DFT results

hydroxylated hexagonal La2O3(0001), with 10.0 OH per nm², surface O atom (bonded to H and 2 La; accepting an H bond from O, donating an H bond to Cl; level with the adsorbate-free surface's top heavy atom) beside reacted SiHCl3 (split into Cl2HSi (on O) and Cl (on La)), coverage 0.83 per nm² | HSE06 ΔSCF on r²SCAN+rVV10 geometries (remark: its lab check passed, but had no case like this; one of several forms of this termination; the surface is metastable, as it has a lower form; the substrate's O line converged slowly; other products may be lower; a little less sure, as it converged slowly) | core-level O 1s binding-energy shift (relative to the substrate's own line): 2.50 eV
amorphous In-Ga-Zn oxide (In:Ga:Zn = 1:2:1), O atom (neighbours Ga at 1.82 Å (which has 4 O), Ga at 1.87 Å (4 O), In at 2.24 Å (6 O); 2.72 Å from the defect) at an O vacancy holding one H (charge +1; as H on metal; the missing O was bonded to 2 Ga and 1 Zn; nearest metals Ga at 1.6 Å, Zn at 2.6 Å, Ga at 2.7 Å, Ga at 2.9 Å and Ga at 3.1 Å) | LAK ΔSCF on r²SCAN geometries (remark: not checked against measurements; a learned potential made the glass; without the cell's charged background, about 0.2 eV higher per unit of positive charge) | core-level O 1s binding-energy shift (relative to its element's mean in the defect-free film): 0.55 eV
amorphous Al2O3 on an amorphous InGaZnO4 substrate, O atom (bonded to 1 Ga at 1.84 Å, 1 Zn at 2.04 Å and 1 In at 2.16 Å; 2.7 Å from the defect's centre; 1.7 Å into the amorphous InGaZnO4 from the interface) at an O vacancy (charge 0; 3.9 Å into the amorphous InGaZnO4 from the interface) in a stack | HSE06 ΔSCF (remark: atoms' shifts narrowly missed their lab check; one small model of the interface; includes a wider rearrangement of the stack) | core-level O 1s binding-energy shift (relative to the mean line inside the amorphous InGaZnO4 without the defect): 0.00 eV
amorphous indium gallium oxide with an atomic In:Ga ratio of 2:1, O atom (of a hydroxyl; neighbours Ga at 1.86 Å (which has 5 O), In at 2.16 Å (5 O); H at 1.026 Å; 1.03 Å from the defect) at interstitial H (charge +1; as a hydroxyl; nearest metals In at 2.3 Å, Ga at 2.4 Å, Ga at 2.7 Å, In at 3.0 Å and In at 3.2 Å) | LAK ΔSCF on r²SCAN geometries (remark: a learned potential made the glass; without the cell's charged background, about 0.2 eV higher per unit of positive charge) | core-level O 1s binding-energy shift (relative to its element's mean in the defect-free film): 1.32 eV
amorphous SiO2 on an amorphous InGaZnO4 substrate, O atom (bonded to 1 H at 0.97 Å and 2 In at 2.09 to 2.17 Å; bonded to the added H; 0.9 Å into the amorphous InGaZnO4 from the interface) at a Ga vacancy with added 3 H (charge 0; 3.0 Å into the amorphous InGaZnO4 from the interface) in a stack | HSE06 ΔSCF (remark: atoms' shifts narrowly missed their lab check; one small model of the interface; includes a wider rearrangement of the stack; an unsure alignment; atoms move off their sites) | core-level O 1s binding-energy shift (relative to the mean line inside the amorphous InGaZnO4 without the defect): 1.15 eV
amorphous indium gallium oxide with an atomic In:Ga ratio of 1:2, O atom (of a hydroxyl; neighbours Ga at 1.91 Å (which has 4 O), In at 2.29 Å (6 O), In at 2.33 Å (6 O); H at 0.991 Å; 0.99 Å from the defect) at interstitial H (charge +1; as a hydroxyl; nearest metals Ga at 2.4 Å, Ga at 2.5 Å, In at 2.5 Å, Ga at 2.6 Å and In at 2.8 Å) | HSE06 ΔSCF on r²SCAN geometries (remark: a learned potential made the glass; without the cell's charged background, about 0.2 eV higher per unit of positive charge) | core-level O 1s binding-energy shift (relative to its element's mean in the defect-free film): 1.69 eV
HfO2(001) (monoclinic, fluorinated, bridging F: 7.6 nm⁻²), O atom (bonded to C, and to Hf of the surface) of intact adsorbed HCOOH, coverage = 0.95/nm2 | HSE06 ΔSCF on r²SCAN+rVV10 geometries (remark: not checked against measurements; one of several forms of this termination; the surface is metastable, as it has a lower form) | core-level O 1s binding-energy shift (relative to O bonded to C in gaseous HCOOH): -0.18 eV
amorphous Al2O3 on amorphous In3GaZn2O8, O atom (bonded to 3 Al at 1.77 to 1.87 Å; 2.5 Å from the defect's centre; 2.7 Å into the amorphous Al2O3 from the interface) at an O vacancy (charge 0; 3.3 Å into the amorphous Al2O3 from the interface) in a stack | HSE06 ΔSCF (remark: atoms' shifts narrowly missed their lab check; one small model of the interface) | core-level O 1s binding-energy shift (relative to the same atom without the defect): -0.13 eV
Al2O3 on (001)-oriented Si, O atom (bonded to 2 Si at 1.74 to 1.75 Å and 1 Al at 2.05 Å; 3.2 Å from the defect's centre; 0.1 Å into the amorphous Al2O3 from the interface) at an O vacancy (charge +2; 2.8 Å into the amorphous Al2O3 from the interface) in a stack | PBEsol ΔSCF on HSE06 geometries (remark: atoms' shifts narrowly missed their lab check; one small model of the interface; includes a wider rearrangement of the stack; not converged with the cell's size) | core-level O 1s binding-energy shift (relative to the same atom without the defect): 1.34 eV | initial-state part of the O 1s shift (relative to the same atom without the defect): 1.43 eV
a-HfO2/ML-MoS2, O atom (bonded to 3 Hf at 1.97 to 2.07 Å; 2.5 Å from the defect's centre; 6.5 Å into the amorphous HfO2 from the other interface) at an O vacancy (charge 0; 5.1 Å into the amorphous HfO2 from the interface) in a stack | PBEsol ΔSCF on HSE06+D3(BJ) geometries (remark: atoms' shifts narrowly missed their lab check; one small model of the interface) | core-level O 1s binding-energy shift (relative to the same atom without the defect): 0.06 eV | initial-state part of the O 1s shift (relative to the same atom without the defect): 0.19 eV | final-state (screening) part of the O 1s shift (relative to the same atom without the defect): -0.13 eV
beta-Ga2O3 in C2/m, Ir on Ga's site, charge 0, on the Ga site with 6 O at 1.94 to 2.07 Å, atom: O with 3 Ga at 1.88 to 2.06 Å and 1 Ir at 2.08 Å, 2.1 Å from the defect | r²SCAN ΔSCF (remark: such values missed their lab check) | core-level O 1s binding-energy shift (relative to the same site in the perfect crystal): 0.25 eV | core-level O 1s binding-energy shift (relative to the mean over O's sites in the perfect crystal): 0.35 eV | initial-state part of the O 1s shift (relative to the same site in the perfect crystal): 0.39 eV | final-state (screening) part of the O 1s shift (relative to the same site in the perfect crystal): -0.14 eV
monoclinic ZrO2 in P21/c, Hf on Zr's site next to a vacancy of O, charge 0, on the O site with 4 Zr at 2.15 to 2.27 Å, atom: O with 1 Hf at 2.11 Å and 3 Zr at 2.15 to 2.32 Å, 2.1 Å from the defect | r²SCAN ΔSCF (remark: such values missed their lab check) | core-level O 1s binding-energy shift (relative to the same site in the perfect crystal): 0.02 eV | core-level O 1s binding-energy shift (relative to the mean over O's sites in the perfect crystal): 0.24 eV | initial-state part of the O 1s shift (relative to the same site in the perfect crystal): 0.07 eV | final-state (screening) part of the O 1s shift (relative to the same site in the perfect crystal): -0.05 eV
bare α-Al2O3(1-102), O atom (bonded to C, and to Al of the surface) of intact adsorbed acetic acid, coverage 0.82 per nm² | HSE06 ΔSCF on r²SCAN+rVV10 geometries (remark: not checked against measurements; at best metastable, as a reacted form is lower) | core-level O 1s binding-energy shift (relative to O bonded to C in gaseous AcOH): -1.22 eV
amorphous In-Ga-Zn-O (In:Ga:Zn = 4:2:3), O atom (neighbours In at 2.11 Å (which has 5 O), In at 2.11 Å (5 O), In at 2.12 Å (5 O); 2.59 Å from the defect) at an O vacancy (charge +2; the missing O was bonded to 4 In; nearest metals In at 2.3 Å, In at 2.5 Å, In at 2.6 Å, Zn at 3.2 Å and In at 3.4 Å) | r²SCAN ΔSCF (remark: not checked against measurements; a learned potential made the glass; without the cell's charged background, about 0.2 eV higher per unit of positive charge) | core-level O 1s binding-energy shift (relative to its element's mean in the defect-free film): -0.22 eV
SiO2 on Si(001) (model 3), O atom (bonded to 2 Si at 1.60 Å with an angle of 156°; 3.2 Å from the defect's centre; 4.6 Å into the amorphous SiO2 from the other interface) at an O dangling bond (backed by one Si) with Cl in place of the O (charge 0; 5.5 Å into the amorphous SiO2 from the interface) in a stack | HSE06 ΔSCF (remark: atoms' shifts narrowly missed their lab check; one small model of the interface) | core-level O 1s binding-energy shift (relative to the same atom without the defect): -0.38 eV
amorphous gallium zinc oxide with an atomic Ga:Zn ratio of 1:1, O atom (of a hydroxyl; neighbours Zn at 1.96 Å (which has 4 O), Zn at 2.01 Å (4 O), Zn at 2.09 Å (4 O); H at 0.974 Å; 0.97 Å from the defect) at an O vacancy holding two H (charge +2; as one H on metal and a hydroxyl; the missing O was bonded to 2 Ga and 1 Zn; nearest metals Ga at 1.8 Å, Zn at 2.2 Å, Ga at 2.9 Å, Zn at 3.1 Å and Ga at 3.2 Å) | HSE06 ΔSCF on r²SCAN geometries (remark: a learned potential made the glass; without the cell's charged background, about 0.2 eV higher per unit of positive charge) | core-level O 1s binding-energy shift (relative to its element's mean in the defect-free film): 1.31 eV
SiO2(101) (α-cristobalite, single SiOH: 4.9 nm⁻²), O atom (in C4H13N2O3Si; bonded to H and O; accepting an H bond from O, donating an H bond to O) of the adsorbed product of the step O-SiH(NMe2)2* + O3 → O-Si(NMe2)2(OOOH)* (earlier: SiH(NMe2)3 binds at O-H and loses NMe2 as HNMe2), coverage = 0.61/nm2 | HSE06 ΔSCF on r²SCAN+rVV10 geometries (remark: not checked against measurements; the product may have lower forms; less sure, as electrons probably drifted into a level that the hole pulls down) | core-level O 1s binding-energy shift (relative to O bonded to O in gaseous O3): -1.77 eV
amorphous In-Ga-Zn oxide (In:Ga:Zn = 10:1:1), O atom (neighbours In at 2.04 Å (which has 5 O), In at 2.07 Å (5 O), In at 2.15 Å (6 O); 2.74 Å from the defect) at an O vacancy holding one H (charge -1; as H on metal; the missing O was bonded to 3 In and 1 Zn; nearest metals In at 2.1 Å, In at 2.1 Å, Zn at 2.2 Å, In at 2.6 Å and Zn at 3.7 Å) | HSE06 ΔSCF on r²SCAN geometries (remark: not checked against measurements; a learned potential made the glass; it may ionize in a larger cell; metals trap two of the electrons, and in HSE06 such forms are almost never as stable as charge +1; without the cell's charged background, about 0.2 eV higher per unit of positive charge) | core-level O 1s binding-energy shift (relative to its element's mean in the defect-free film): -0.28 eV
HfO2/SiO2 gate stack on Si0.75Ge0.25(001) biaxially strained to Si, O atom (bonded to 1 H at 0.98 Å, 1 Si at 1.70 Å and 1 Hf at 2.19 Å; bonded to the added H; 2.3 Å into the amorphous SiO2 from the SiO2/HfO2 interface nearest the channel's lower face) at interstitial H (charge +1; 2.8 Å into the amorphous SiO2 from the SiO2/HfO2 interface nearest the channel's lower face) in a stack | HSE06 ΔSCF (remark: atoms' shifts narrowly missed their lab check; one small model of the interface; the alloy is an ordered stand-in) | core-level O 1s binding-energy shift (relative to the same atom without the defect): 3.13 eV
amorphous gallium zinc oxide with an atomic Ga:Zn ratio of 2:1, O atom (of a hydroxyl; neighbours Ga at 1.93 Å (which has 4 O), Ga at 2.15 Å (6 O); H at 0.966 Å; 0.97 Å from the defect) at interstitial H (charge -1; as a hydroxyl; nearest metals Ga at 2.5 Å, Ga at 2.7 Å, Ga at 3.1 Å, Ga at 3.3 Å and Ga at 3.3 Å) | r²SCAN ΔSCF (remark: a learned potential made the glass; metals trap two of the electrons; includes a lasting rearrangement of the glass; without the cell's charged background, about 0.2 eV higher per unit of positive charge) | core-level O 1s binding-energy shift (relative to its element's mean in the defect-free film): 0.89 eV
amorphous In-Ga-Zn-O (In:Ga:Zn = 3:1:1), O atom (of those within 4 Å) whose 1s level changes most at an O vacancy holding two H (charge 0) | LAK ΔSCF on r²SCAN geometries (remark: not checked against measurements; a learned potential made the glass; some sites aren't minima in HSE06; some sites include a lasting rearrangement of the glass) | core-level O 1s binding-energy shift (relative to its element's mean in the defect-free film, mean over 8 sites): -0.01 eV | core-level O 1s binding-energy shift (relative to its element's mean in the defect-free film, lowest of 8 sites): -0.58 eV | core-level O 1s binding-energy shift (relative to its element's mean in the defect-free film, highest of 8 sites): 0.82 eV | scatter (1σ) of the core-level O 1s binding-energy shift (over 8 sites): 0.55 eV
amorphous gallium zinc oxide with an atomic Ga:Zn ratio of 1:2, O atom (neighbours Zn at 1.88 Å (which has 4 O), Zn at 1.89 Å (3 O), Zn at 1.91 Å (4 O); 3.21 Å from the defect) at an O vacancy (charge 0; the missing O was bonded to 1 Ga and 3 Zn; nearest metals Zn at 1.6 Å, Zn at 1.7 Å, Ga at 1.8 Å, Zn at 2.3 Å and Zn at 3.5 Å) | HSE06 ΔSCF on r²SCAN geometries (remark: not checked against measurements; a learned potential made the glass) | core-level O 1s binding-energy shift (relative to its element's mean in the defect-free film): -0.80 eV
hydroxylated bixbyite Y2O3(111), with 3.1 bridging OH per nm², O atom (in C2H5O; bonded to C, and to Y of the surface; accepting 2 H bonds from O) of reacted EtOH (split into C2H5O (on Y) and H (on O)), coverage 0.52 per nm² | r²SCAN ΔSCF on r²SCAN+rVV10 geometries (remark: not checked against measurements; other products may be lower) | core-level O 1s binding-energy shift (relative to O bonded to H and C in gaseous EtOH): -4.66 eV | initial-state part of the O 1s shift (relative to O bonded to H and C in gaseous EtOH): -2.25 eV | final-state (screening) part of the O 1s shift (relative to O bonded to H and C in gaseous EtOH): -2.41 eV
uncovered (0001) face of ruthenium, O atom (bonded to C, and to Ru of the surface; one of 2 alike) of intact adsorbed Co(CO)3(NO), coverage = 0.99/nm2 | r²SCAN ΔSCF on r²SCAN+rVV10 geometries (remark: not checked against measurements; partly dissociated, with a bond stretched by over 18%) | core-level O 1s binding-energy shift (relative to O bonded to C in gaseous Co(CO)3(NO), after adding the adsorbate-free surface's work function): -4.02 eV | initial-state part of the O 1s shift (relative to O bonded to C in gaseous Co(CO)3(NO), after adding the adsorbate-free surface's work function): -0.67 eV | final-state (screening) part of the O 1s shift (relative to O bonded to C in gaseous Co(CO)3(NO), after adding the adsorbate-free surface's work function): -3.35 eV
zircon (ZrSiO4), defect pair of a H interstitial and a Zr-site vacancy, charge -1, atom: O with 1 O at 1.49 Å, 1 Si at 1.71 Å and 1 Zr at 2.39 Å, 2.3 Å from the defect | HSE06 ΔSCF on r²SCAN geometries (remark: such values missed their lab check) | core-level O 1s binding-energy shift (relative to the perfect crystal): 2.32 eV
amorphous SiO2 sandwiched between W(110) electrodes with 1.8 additional O atoms/nm², O atom (bonded to 1 Si at 1.60 Å and 1 Al at 1.72 Å with an angle of 123°; bonded to the added Al; 4.2 Å into the amorphous SiO2 from the electrode's outer plane) at Al on Si's site (3.0 Å into the amorphous SiO2 from the electrode's outer plane) in a stack | LAK ΔSCF on r²SCAN geometries (remark: atoms' shifts narrowly missed their lab check; one small model of the interface; the stack has a lower, rebuilt form; includes a wider rearrangement of the stack; the shift's zero is unsure by a few tenths of an eV) | core-level O 1s binding-energy shift (relative to the mean line 3 to 5.5 Å from the metal in the amorphous SiO2 without the defect): -1.29 eV
amorphous In-Ga-Zn-O (In:Ga:Zn = 1:4:1), O atom (neighbours Ga at 1.80 Å (which has 4 O), Ga at 1.83 Å (4 O); 2.56 Å from the defect) at interstitial H (charge -1; as H on metal; nearest metals Ga at 1.7 Å, Zn at 1.9 Å, Ga at 2.5 Å, Ga at 2.6 Å and Ga at 3.2 Å) | r²SCAN ΔSCF (remark: not checked against measurements; a learned potential made the glass; usually not the lowest form at this charge; without the cell's charged background, about 0.2 eV higher per unit of positive charge) | core-level O 1s binding-energy shift (relative to its element's mean in the defect-free film): -0.72 eV
a-InGaZnO4 at a low density of 5.24 g/cm³, O atom (neighbours Ga at 1.84 Å (which has 4 O), Zn at 1.91 Å (4 O), Zn at 1.97 Å (5 O), In at 2.63 Å (4 O); H at 2.05 Å; 2.05 Å from the defect) at an O vacancy with one H 3.1 Å away (charge -1; as H on metal; the missing O was bonded to 1 In, 2 Ga and 1 Zn; the metals nearest to the vacant site are Zn at 1.6 Å, In at 2.0 Å, Ga at 2.3 Å, In at 3.2 Å and Ga at 3.4 Å) | HSE06 ΔSCF on r²SCAN geometries (remark: not checked against measurements; a learned potential made the glass; it may ionize in a larger cell; metals trap two of the electrons, and in HSE06 such forms are almost never as stable as charge +1; without the cell's charged background, about 0.2 eV higher per unit of positive charge) | core-level O 1s binding-energy shift (relative to its element's mean in the defect-free film): -0.53 eV
amorphous Ga-Zn oxide (Ga:Zn = 1:5), O atom (neighbours Zn at 1.92 Å (which has 3 O), Zn at 1.92 Å (5 O), Zn at 1.95 Å (4 O), Zn at 1.96 Å (3 O); 2.53 Å from the defect) at an O vacancy holding one H (charge -1; as H on metal; the missing O was bonded to 4 Zn; nearest metals Zn at 1.6 Å, Zn at 1.7 Å, Zn at 1.7 Å, Zn at 2.2 Å and Zn at 3.5 Å) | HSE06 ΔSCF on r²SCAN geometries (remark: not checked against measurements; a learned potential made the glass; metals trap two of the electrons, and in HSE06 such forms are almost never as stable as charge +1; without the cell's charged background, about 0.2 eV higher per unit of positive charge) | core-level O 1s binding-energy shift (relative to its element's mean in the defect-free film): -0.44 eV
o-phase Hf0.5Zr0.5O2(100) on an amorphous Al2O3 layer, O atom (bonded to 3 Al at 1.78 to 1.83 Å; 2.6 Å from the defect's centre; 2.3 Å into the amorphous Al2O3 from the interface) at an O vacancy (charge 0; at the interface) in a stack | r²SCAN ΔSCF on HSE06 geometries (remark: atoms' shifts narrowly missed their lab check; one small model of the interface; the alloy is an ordered stand-in; includes this model's interface dipole) | core-level O 1s binding-energy shift (relative to the mean line inside the orthorhombic Hf0.5Zr0.5O2 without the defect): 0.60 eV
amorphous indium gallium oxide with an atomic In:Ga ratio of 1:1, O atom (neighbours Ga at 1.84 Å (which has 4 O), In at 2.07 Å (5 O), In at 2.24 Å (6 O)), sample 6, generated by quenching, no defect introduced | HSE06 ΔSCF on r²SCAN geometries (remark: not checked against measurements; a learned potential made the glass) | core-level O 1s binding-energy shift (relative to its element's mean in the defect-free film): 0.01 eV
amorphous In-Ga-Zn-O (In:Ga:Zn = 5:1:3), O atom (neighbours In at 2.06 Å (which has 4 O), In at 2.21 Å (6 O), In at 2.24 Å (5 O), In at 2.25 Å (6 O); 2.52 Å from the defect) at an O vacancy (charge +2; the missing O was bonded to 3 In and 1 Zn; nearest metals Zn at 2.2 Å, In at 2.4 Å, In at 2.5 Å, In at 2.6 Å and In at 3.0 Å) | r²SCAN ΔSCF (remark: not checked against measurements; a learned potential made the glass; without the cell's charged background, about 0.2 eV higher per unit of positive charge) | core-level O 1s binding-energy shift (relative to its element's mean in the defect-free film): 0.25 eV